Calculated properties

According to hybrid DFT (HSE06), a (010)-oriented slab of Ba3In2Bi4 (film thickness ~7 Å, plane indexed on the ordered lattice, Tl replacing the outermost In atoms) has a computed Eg of 0.00 eV. At the hybrid DFT (HSE06) level, the (010) facet of Mn2TiS4 [C2/m] (4.9 Å thin film) (remark: doubtful) shows a computed Eg of 0.49 eV. According to HISS, NbIrPb [F-43m] has a computed Eg of 1.72 eV. At the r2SCAN+D3(BJ) level, the (001) facet of PtPS [P213] (5.8 Å thin film) shows a computed Eg of 0.00 eV.